Computed values

We ran r2SCAN+U on Ba2CrO4 (No. 62) and found that its b-axis hole mass mh,b is 4.1 m_e, its hole eff. mass (a direction) is 20 m_e and its c-axis hole effective mass is 44 m_e.
When C8H4Cu3N7 (No. 15) is calculated with r2SCAN+rVV10, the mh* (4° from c) is 2.7 m_e, the hole eff. mass (4° from bc-plane normal) is 20 m_e and the b-axis hole mass mh,b is 24 m_e.
We ran r2SCAN on Zn2AlCr3Se8 (R-3m) and found that its hole eff. mass (ab plane) is 0.85 m_e and its c-axis hole effective mass is 1.5 m_e.
We ran r2SCAN on Zr2CoRhSb2 (No. 6) and found that its b-axis hole mass mh,b is 0.61 m_e, its m* of holes at 3° from the a-axis is 0.76 m_e and its hole mass 3° off the ab-plane normal is 5.0 m_e.
We ran r2SCAN on YCu3Te3 (No. 148) and found that its hole eff. mass (ab plane) is 0.33 m_e and its c-axis hole effective mass is 0.64 m_e.
When CeAgTeS (R-3m) is calculated with r2SCAN+rVV10, the hole eff. mass (ab plane) is 3.7 m_e and the c-axis hole effective mass is 4.2 m_e.
We ran r2SCAN+rVV10 on Na3La2YSe6 (No. 12) and found that its hole effective mass at 18° from [10−1] is 0.80 m_e, its hole effective mass at 23° from [101] is 2.0 m_e and its b-axis hole mass mh,b is 2.1 m_e.
When FeZrBr6 (No. 15) is calculated with r2SCAN+U+rVV10, the hole eff. mass (a direction) is 4.1 m_e, the b-axis hole mass mh,b is 28 m_e and the c-axis hole effective mass is 34 m_e.
When Ca2LaTaN4 (No. 31) is calculated with r2SCAN, the hole eff. mass (a direction) is 1.1 m_e, the c-axis hole effective mass is 2.7 m_e and the b-axis hole mass mh,b is 30 m_e.
We ran r2SCAN on Ca3Nd2PuN6 (C2/m) and found that its b-axis hole mass mh,b is 1.3 m_e, its m* of holes at 6° from the a-axis is 1.3 m_e and its hole mass 6° off the ab-plane normal is 2.6 m_e.
We ran r2SCAN+rVV10 on Cs2Li4BiSb (No. 25) and found that its hole eff. mass (a direction) is 0.18 m_e, its b-axis hole mass mh,b is 0.70 m_e and its c-axis hole effective mass is 22 m_e.
We ran r2SCAN on BaAg2IrF8 (No. 10) and found that its hole effective mass along [101] is 2.0 m_e and its b-axis hole mass mh,b is 4.5 m_e.
When C12H18Cl4N4Zn (No. 2) is calculated with r2SCAN+rVV10, the m* of holes at 4° from the a-axis is 7.5 m_e and the hole effective mass mh* at 4° from [010] is 12 m_e.
When S4I2O15 (No. 1) is calculated with r2SCAN+rVV10, the m* of holes at 24° from the a-axis is 3.8 m_e, the hole effective mass at 19° from [011] is 5.0 m_e and the hole effective mass at 9° from [11−1] is 7.5 m_e.
We ran r2SCAN+rVV10 on K3AtBr2 (No. 164) and found that its hole eff. mass (ab plane) is 1.5 m_e.
When AgFeF4 (Pmna) is calculated with r2SCAN+U, the b-axis hole mass mh,b is 3.3 m_e, the c-axis hole effective mass is 3.4 m_e and the hole eff. mass (a direction) is 12 m_e.
When Li2Dy2ZrS6 (No. 12) is calculated with r2SCAN, the hole mass 5° off the ab-plane normal is 0.49 m_e, the m* of holes at 5° from the a-axis is 2.1 m_e and the b-axis hole mass mh,b is 2.1 m_e.
When C8H5CuN2O2 (No. 14) is calculated with r2SCAN+rVV10, the c-axis hole effective mass is 10 m_e and the b-axis hole mass mh,b is 22 m_e.
We ran r2SCAN on HoTm5N6 (No. 12) and found that its hole effective mass along [10−1] is 0.47 m_e, its hole effective mass along [101] is 0.48 m_e and its b-axis hole mass mh,b is 0.48 m_e.
When Rb2KFeOF5 (No. 107) is calculated with r2SCAN+U, the hole eff. mass (ab plane) is 7.7 m_e and the c-axis hole effective mass is 40 m_e.
When C14H14Cl2CuN2O2 (No. 2) is calculated with r2SCAN+rVV10, the hole effective mass mh* at 6° from [010] is 19 m_e and the hole mass 10° off the ab-plane normal is 42 m_e.
We ran r2SCAN on Na2BeGeSe4 (No. 82) and found that its hole eff. mass (ab plane) is 1.0 m_e and its c-axis hole effective mass is 0.39 m_e.
When Sr2Bi2S5 (No. 164) is calculated with r2SCAN+rVV10, the hole eff. mass (ab plane) is 0.87 m_e.
When Rb3ZnH5 (No. 140) is calculated with r2SCAN, the hole eff. mass (ab plane) is 1.4 m_e and the c-axis hole effective mass is 0.99 m_e.